DFT results

crystal	symmetry	theory	mean density of states in a window of roughly ±0.4 eV centred on EF [states/eV per atom]
cubic TaNiCu4	F-43m, no. 216	r2SCAN+rVV10	0.470